{"formula": "Hf3Cu", "sg": "P4/mmm", "xc": "AM05", "D(E) averaged from about 0.2 eV below to about 0.2 eV above E_F [states/eV per atom]": 0.831, "average Fermi velocity [10⁵ m/s]": 2.917}
{"formula": "orthorhombic WTe3", "sg": "Cmcm", "case": "+1.8% shear, axes [001] and [100]", "xc": "DFT-LDA", "D(E) averaged from about 0.2 eV below to about 0.2 eV above E_F [states/eV per atom]": 0.404, "strain energy E_s [meV/atom]": 1.527, "shear stress σ_s [GPa]": 1.112}
{"formula": "C15 ScNi2", "xc": "LDA (VWN)", "D(E) averaged from about 0.2 eV below to about 0.2 eV above E_F [states/eV per atom]": 0.724}
{"formula": "Ag2In5", "sg": "C2/m", "case": "on the lattice of Cu2In5", "xc": "OFR2", "D(E) averaged from about 0.2 eV below to about 0.2 eV above E_F [states/eV per atom]": 0.399}
{"formula": "monoclinic TlInSe", "sg": "C2/m", "case": "under biaxial strain of +1% in the (001) plane", "xc": "DFT-LDA", "D(E) averaged from about 0.2 eV below to about 0.2 eV above E_F [states/eV per atom]": 0.234}
{"formula": "ZrPt5Co2", "sg": "I4/mmm", "xc": "r2SCAN meta-GGA", "D(E) averaged from about 0.2 eV below to about 0.2 eV above E_F [states/eV per atom]": 0.643, "electron spin polarization in an energy window around E_F [%]": -35.45, "shear modulus (VRH average) [GPa]": 88.83, "E_VRH [GPa]": 235.7, "elastic tensor component C11 [GPa]": 320.7, "elastic tensor component C12 [GPa]": 193.2}
{"formula": "orthorhombic PdPtNi4B2", "sg": "Amm2", "xc": "r2SCAN meta-GGA", "D(E) averaged from about 0.2 eV below to about 0.2 eV above E_F [states/eV per atom]": 0.618}
{"formula": "rhombohedral CsTcF6", "sg": "R-3m", "case": "+3% biaxial strain in (0001), no Poisson relaxation", "xc": "r2SCAN meta-GGA", "remark": "doubtful: the average over energy may be far from the value at the Fermi level itself, and can even change the other way", "D(E) averaged from about 0.2 eV below to about 0.2 eV above E_F [states/eV per atom]": 1.990}